Q: What does rev-vdW-DF2//r²SCAN+rVV10 give for the reaction Sc* + 3 F* + 3 H2O(g) → Sc vacancy + Sc(OH)3(g) + 3 HF(g) at a top Sc atom (originally bonded to 5 F) on ScF3(100) at its fivefold site (1.62 nm² cell) (remark: r2SCAN+rVV10 missed its lab check on which materials etch; includes a rearrangement of the surface; the vacancy's form may be peculiar to r2SCAN+rVV10)?
A: The overall reaction energy per atom removed is 6.89 eV.

Task: estimate the transition-state theory on r²SCAN+rVV10 result for the reaction Zn-O + NH3 → Zn-NH2 + H-O of one molecule with one Zn-O bond in vitreous InGaZnO4 (one representative bond (d = 1.97 Å), attacked Zn with 5 O neighbours, leaving O with 1 Ga, 1 Zn and 1 In neighbours at 99° and 126° to the bond) (remark: not checked against measurements; a learned potential made the glass; other bonds change too; may be several orders of magnitude too high; the search is unsure in glasses with a metal; includes the molecule's move from another atom, where it may react more easily; the attacked bond doesn't fully break; no tunnelling or back reaction).
Answer: log10 of the rate constant in s⁻¹ (once the molecule is beside the bond, 25 °C) -6.8

Task: estimate the r²SCAN+rVV10 result for a single Co adatom on Mo(110) with Sb in a quarter of its top layer (remark: the adatom is metastable, as it's lower once it enters or rearranges the surface; functionals disagree on its spin; the added element's arrangement is assumed).
Answer: energy change on exchange with a surface atom -1.702 eV

Q: What does r²SCAN with semicore states give for an In atom (bonded to 5 O at 2.05 to 2.46 Å) in amorphous In-Ga oxide (In:Ga = 3:1) (defect-free, quenched sample 6) (remark: such values missed their lab check, which had only other elements; a learned potential made the glass; the sign means little, as η is near 1)?
A: The quadrupole coupling C_Q of ¹¹⁵In is -98 MHz.

Task: estimate the B3LYP-D4/C-PCM result for the intermediate in the aqueous cleavage of the Si-O bond of SiF3-OSiH3 (a cluster model of SiO2) by acid hydrolysis with H3O⁺ (no further explicit waters, etchant at 1 mol/L, associative path; at this point: adduct).
Answer: Si-O distance (bond to the leaving group) 1.825 Å

Task: estimate the TASK result for missing O atom with F added, near the boundary of amorphous SiO2 on amorphous InGaZnO4 (0.1 Å deep in a-SiO2, measured from interface 2) (remark: one site in one model; a metastable level in HSE06; the glass itself may hold the carrier; the same calculation in HSE06 missed its lab check).
Answer: transition level above valence band of amorphous InGaZnO4 (0/-1) 1.50 eV

Task: estimate the r²SCAN+rVV10 result for the band of the symmetric C-H stretch of CH3 bonded to Al and Rh (one mode per cell) at the reacting site after the step AlMe3 → AlMe2* + Me* on bare Rh(111) (1.0 nm² cell) (remark: such values missed their lab check in r2SCAN+rVV10; the product may have lower forms).
Answer: harmonic wavenumber 2943 cm-1, anharmonic wavenumber (Morse estimate) 2811 cm-1 and harmonic wavenumber with D in place of H 2111 cm-1

Q: What does BEEF-vdW on rev-vdW-DF2 geometries give for an ordered monolayer of the thiol C12H10S (R-SH → RS* + ½ H2, R = biphenyl-4-yl) on clean Al(111) (grafting density 3.63 molecules/nm², 1 per simulation cell) (remark: not checked against measurements)?
A: The work function of the uncoated surface is 4.29 eV.

Task: estimate the ωB97M-V/C-PCM//B3LYP-D4 result for aqueous hydrolysis of the Si–O bond in the Zr silicate model cluster Si(OH)3-OZr(OH)3 with the assistance of H3PO4 (3 extra explicit H2O, [etchant] = 1 M, associative pathway) (remark: this method missed its lab check; the change with temperature is unreliable; the metal has fewer neighbors than in many solids, so may react far more easily than its film; the metal may hold too few waters; forms with a further bridge, which can be much lower, were left out).
Answer: log10 of the Eyring rate per bond in s⁻¹ (80 °C, 1 mol/L of etchant) 0.0 and log10 of the Eyring rate per bond in s⁻¹ (160 °C, 1 mol/L of etchant) 2.3

Task: estimate the r²SCAN result for an In atom (bonded to 5 O; 3.52 Å from the defect) at interstitial H (charge -1; as a hydroxyl; nearest metals In at 2.5 Å, In at 2.7 Å, In at 2.9 Å, In at 2.9 Å and In at 3.1 Å) in amorphous-phase In2O3 (remark: not checked against measurements; a learned potential made the glass; the structure isn't a minimum in HSE06; it may ionize in a larger cell; metals trap two of the electrons, and in HSE06 such forms are almost never as stable as charge +1; without the cell's charged background, about 0.2 eV higher per unit of positive charge; with the core hole its sign may differ).
Answer: initial-state In 1s binding-energy shift (relative to its element's mean in the defect-free film) -0.31 eV and initial-state In 1s binding-energy shift (relative to the same atom without the defect) -0.23 eV

Task: estimate the r²SCAN result for an O atom (bonded to 2 Ga; to 1 In and 2 Ga without the defect; 1.42 Å from the defect) at an O vacancy (charge +2; the missing O was bonded to 3 Ga; nearest metals Ga at 1.9 Å, Ga at 2.2 Å, Ga at 2.8 Å, Ga at 3.0 Å and Ga at 3.3 Å) in amorphous In-Ga mixed oxide with a molar In-to-Ga ratio of 1:5 (remark: such values missed their lab check; a learned potential made the glass; includes a lasting rearrangement of the glass).
Answer: quadrupole coupling C_Q of ¹⁷O 4.31 MHz and field-gradient asymmetry η 0.82

Q: What does CCSD(T)//ωB97X-D3(BJ) give for the gas-phase oxidative addition Rh(CH2CHCH2)(CO)2 + H2S → RhH(CH2CHCH2)(SH)(CO)2 (remark: the same calculation in ωB97M-V missed its lab check on transition metals' reaction enthalpies; a species has a lower, rearranged form; the path may end in a higher isomer of the product)?
A: The reaction enthalpy at 298 K is 10.3 kJ/mol.

Q: What does ωB97M-V//r²SCAN+rVV10 give for the reaction HfI4* → Hf vacancy + HfI4(g) at a top Hf atom (originally bonded to 6 F) on amorphous form of HfOF2 (cell area 1.39 nm²) (remark: not checked against measurements; a state may be metastable; one site of one small amorphous model)?
A: The desorption energy of the etch product is 2.29 eV.

Q: What does PBEsol on HSE06 geometries give for Si on Hf's site next to Ti on Hf's site in monoclinic HfO2 (P21/c) (charge +1, spin 1/2, about C1 symmetry, nucleus: Ti with 6 O at 1.81 to 2.28 Å, part of the defect, 3.16 Å from the atom with the most spin) (remark: transition-metal guests' couplings missed their lab check; a lower, rearranged state exists)?
A: The isotropic ⁴⁷Ti hyperfine coupling a is 0.10 MHz and the axial ⁴⁷Ti hyperfine coupling b (A∥ = a + 2b) is -0.10 MHz.

Q: What does LC-ωPBE-D3(BJ)/SMD//B3LYP-D4 give for silicon nitride Si-N scission by HF2⁻ with NH4⁺ (aqueous, cluster model Si(NH2)2(OH)-N(SiH3)2) (3 additional explicit water molecules, 1 M preassociated etchant, associative pathway) (remark: this method missed its lab check; probably overstates the barrier, as another protonated group would leave first; another path, with a much lower barrier, may be taken instead; ωB97M-V's Si-N barriers are far below those from measured etch rates)?
A: The Gibbs energy barrier at 25 °C (largest rise from the reactants or any minimum reached first) is 81.4 kJ/mol and the log10 of the Eyring rate per bond in s⁻¹ (25 °C, 1 mol/L of preassociated etchant) is -1.5.

Q: What does HSE give for a vanadium atom occupying a gallium lattice site in GaAl3P4 (P-43m) (ordered alloy) (remark: this method missed its lab check on levels)?
A: The emission width at 300 K (hole capture at charge -1) is 0.26 eV.

Q: What does HSE give for the complex formed by a nitrogen atom occupying an oxygen lattice site and an yttrium vacancy in C-type Y2O3 (charge 0, spin 1, on the Y site with 6 O at a mean 2.28 Å, about C1 symmetry, nucleus: O with 4 Y at 2.29 to 2.31 Å, 3.71 Å from the atom with the most spin) (remark: the sign means little, as η is near 1)?
A: The quadrupole coupling eQVzz/h of ¹⁷O is 0.82 MHz and the field-gradient asymmetry η is 0.99.

Q: What does r²SCAN+rVV10 give for the Ga monomer on monolayer WS2?
A: The distance to the nearest S atom (at its lowest site) is 2.64 Å, the height above the clean surface's outermost atom (at its lowest site) is 2.09 Å, the Bader charge (at its lowest site) is 0.50 e and the magnitude of its Hirshfeld spin moment (at its lowest site) is 0.27 μB.

Task: estimate the r²SCAN-D4//ωB97X-D3(BJ) result for the gas-phase dissociative electron attachment e⁻ + Nb(iPr)F4 → Nb(iPr)F3 + F⁻ (remark: not checked against measurements).
Answer: thermochemical threshold energy at 0 K 2.30 eV

Q: What does GGA-PBEsol give for the band of the C-H stretch of CH bonded to two C and Hf (5 modes per cell) at the reacting site before the step O-H* + (O)2Hf(C5H5)(NMe2)* → (O)3Hf(C5H5)* + HNMe2 (earlier: HfCp(NMe2)3 binds at O-H and loses NMe2 as HNMe2, then the grafted group loses NMe2 as HNMe2 to another O-H) on a-SiO2 surface at a coverage of 4.1 OH/nm² (simulation cell of 1.5 nm²) (remark: not checked against measurements; one small patch, and a learned potential made the glass)?
A: The infrared intensity (per cell, field normal to the surface) is 0.4 km/mol.

Task: estimate the HSE result for the complex formed by a carbon atom occupying a silicon lattice site and a titanium atom occupying a silicon lattice site in β-Si3N4 (lowest-energy configuration for each charge state) (remark: the supercell may bias an open shell's anisotropy; not checked against measurements).
Answer: lowest principal value of the elastic dipole (positive if it expands the crystal) (charge -1, Fermi level at the valence band top) -3.6 eV, middle principal value of the elastic dipole (positive if it expands the crystal) (charge -1, Fermi level at the valence band top) -2.0 eV and highest principal value of the elastic dipole (positive if it expands the crystal) (charge -1, Fermi level at the valence band top) 16.9 eV

Q: What does HSE give for Co on Mg's site in MgO (Fm-3m) (net spin 2 μB at charge +1 and 3 μB at charge 0, in a metastable form at charge +1) (remark: a lower electronic state was found)?
A: The mass-weighted displacement ΔQ between the charge states (+1/0) is 1.56 amu^½ Å and the largest displacement of an atom between the charge states (+1/0) is 0.17 Å.

Task: estimate the RPBE result for S diffusion along the coincidence interface of Cu(111) with O-terminated α-quartz SiO2(0001) (matched at 4:1 surface cells, rotated by 0°, SiO2 strained by 2.8% and 2.8%) (remark: the same calculation in r2SCAN missed its lab check; an idealized interface).
Answer: segregation energy from its most stable site in bulk Cu (negative if bound) -0.99 eV

Task: estimate the r²SCAN on HSE06 geometries result for the complex formed by a chlorine atom occupying an oxygen lattice site and a fluorine atom occupying an oxygen lattice site in monoclinic ZrO2 (charge -1, spin 1/2, on the O site with 3 Zr at a mean 2.09 Å and the O site with 3 Zr at a mean 2.09 Å, about C1 symmetry, nucleus: Zr with 5 O at 2.11 to 2.27 Å, 1 F at 2.35 Å and 1 Cl at 2.41 Å, 4.52 Å from the atom with the most spin) (remark: hardly checked against measurements for such a metal; this charge is never the stable one; much of the isotropic part may be the PAW potential's error; the isotropic part is numerically unsure by about 3 MHz; the orbital term is left out, and may be large; the isotropic part lacks core polarization; in a test radical the isotropic part was over 25% off the all-electron value).
Answer: isotropic ⁹¹Zr hyperfine coupling a -7.12 MHz